First-principles data

[EAM (force field)] PtPd2Al (space group Fmmm) (remark: doubtful): G_Hill = 54.36 GPa, Young's modulus (Voigt–Reuss–Hill average) = 149.6 GPa, νH = 0.376, longitudinal sound velocity vl (polycrystalline) = 4.755 km/s, polycrystalline transverse sound velocity = 2.118 km/s, Debye temperature ΘD from the average sound velocity = 289.1 K
[r2SCAN meta-GGA] L11 PtCu (space group R-3m), -1.5% axial strain along [11-20] at fixed cross-section: electronic DOS in a window of about ±0.2 eV centered on the Fermi energy = 0.381 states/eV per atom, Fermi velocity averaged over the Fermi surface = 8.224 10⁵ m/s, strain energy = 3.967 meV per atom, σ (uniaxial, tension positive) = -6.043 GPa
[DFT (PBEsol)] Au4Ge (space group I4/m): volume = 17 A^3/atom
[PET-OMat-S (machine-learned potential)] CrPt4Zn (space group P4/mmm) (remark: not the ground state): C44 = 88.30 GPa, νH = 0.324, longitudinal sound velocity vl (polycrystalline) = 4.224 km/s, polycrystalline transverse sound velocity = 2.157 km/s, Debye temperature ΘD from the average sound velocity = 294.5 K
[HSE06+D3(BJ)] MoZrV2Se8 (space group P2/m), P = 1 GPa: magnetic moment per atom = 0.3 μB per atom
[r2SCAN meta-GGA] Hf8Ru3Pt (space group P4/mmm): formation enthalpy = -0.6 eV per atom
[PET-OMat-S (machine-learned potential)] Mg2Zr2Pt3 (space group R-3m): C44 = 37.98 GPa, νH = 0.348, longitudinal sound velocity vl (polycrystalline) = 4.019 km/s, polycrystalline transverse sound velocity = 1.941 km/s, Debye temperature ΘD from the average sound velocity = 241.8 K
[DFT (PBEsol)] MnFeCo20Pd2 (space group Amm2): density ρ = 9.573 g cm⁻³, ⟨dNN⟩ = 2.431 Å, unit cell dimension a = 12.12 Å, unit-cell edge length b = 5.004 Å, c lattice constant = 8.596 Å, mean distance d_avg of the 12 nearest atoms from the Pd site = 2.523 Å
[r2SCAN meta-GGA] alpha-Hg2MoO4 (space group C2/c): me* = 0.59 m₀
[PBEsol+D3(BJ)+SOC] Y2Pt2In (space group P4/mbm), (001)-plane biaxial strain: +1.5% (remark: doubtful): electronic DOS in a window of about ±0.2 eV centered on the Fermi energy = 0.522 states/eV per atom
[r2SCAN meta-GGA] InGa3As2Sb2 (space group Pmm2): unit cell dimension a = 4.255 Å, unit-cell edge length b = 8.489 Å, c lattice constant = 6.024 Å, density ρ = 5.475 g cm⁻³, ⟨dNN⟩ = 2.558 Å
[DFT (PBEsol)] CoCu4Ag4 (space group I4/mmm) (remark: not the ground state): volume = 14 A^3/atom
[r2SCAN-L] TiVO4 (space group C2/m): magnetic moment per atom = 0.2 μB per atom
[r2SCAN meta-GGA] Ir2Pb5 (space group C2/c): calculated energy gap = 0.0 eV
[r2SCAN meta-GGA] LiAgC2 (space group P-6m2), -1.5% biaxial strain in the (0001) plane: volume = 16 A^3/atom
[WC] Ba3SrFe2Se9 (space group P3m1), at 3 GPa (remark: not the ground state): magnetic moment per atom = 0.0 μB per atom
[r2SCAN meta-GGA] Sr2NbIrO6 (space group Fm-3m): lowest zone-center optical phonon frequency (negative if imaginary) = -126.0 1/cm
[vdW-DF] BaSrFe2O6 (space group P4/mmm) (remark: doubtful): spin polarisation in the vicinity of the Fermi level = -24.55 %
[vdW-DF2] Bi2GeN (space group P6_3/mmc), using the Sc2GeN cell parameters: electronic DOS in a window of about ±0.2 eV centered on the Fermi energy = 0.414 states/eV per atom
[r2SCAN+D3(BJ)] ScBi3Sb2Se9 (space group P3m1): me* = 0.25 m₀
[DFT (PBEsol)] BaGe3O4 (space group P-62c), on the lattice of BaSn3O4: C13 = 1.22 GPa, C33 = 107.7 GPa, C44 = 26.25 GPa, νH = 0.149
[r2SCAN meta-GGA] NbSi2C3 (space group P3m1), at 9 GPa: unit cell dimension a = 3.112 Å, c lattice constant = 15.93 Å, density ρ = 4.604 g cm⁻³, ⟨dNN⟩ = 1.914 Å, shortest C–X distance (X in the first shell) = 1.861 Å, maximum first-shell bond length around carbon = 2.049 Å
[BLYP] Mg4CdZnS6 (space group P2/m): hole effective mass mh* harmonically averaged over directions = 0.846 m₀
[r2SCAN+D3(BJ)-ATM] Ge2H6O2Te (space group Cmcm): hole effective mass mh* harmonically averaged over directions = 2.599 m₀